DFT results

optB88-vdW gives Rb3K2CuP2 [R-3m] a volume of 30.8 Å3/atom. LDA gives the (0001) surface of Ag4CuS2 [R-3m] (14.2 Å film) a mean density of states in a window of roughly ±0.2 eV centred on EF of 0.410 states/eV per atom. PBEsol+D3(BJ) predicts that the (110) surface of LiAlO2 [I41/amd] (5.5 Å film) (remark: doubtful: it includes the strain energy of another functional's geometry) has a surface energy per unit area of 2.82 J m⁻². r2SCAN+D4 gives P_O (4-fold site) in K2Al2O3F2 [C2/m] (1 out of 12) (remark: doubtful: it includes the strain energy of another functional's geometry) a ΔE_sub of 6.79 eV. r2SCAN+SOC gives the NbSeI (110) surface [F-43m] (9.4 Å slab) a valence band maximum below the vacuum level of 4.93 eV. PBEsol predicts that CaScZnGa [F-43m] has an E_form of -0.38 eV atom⁻¹. BEEF-vdW gives As_Te in Ga2S2Te [I41md] (1 out of 6) a total magnetization of the cell of 1 μ_B and a maximum local spin moment of 0.372 μ_B. SG4 predicts that neutral Cu_i in CoCu3In6 [P3m1] (30-atom supercell) has a mean density of states in a window of roughly ±0.4 eV centred on EF of 0.336 states/eV per atom.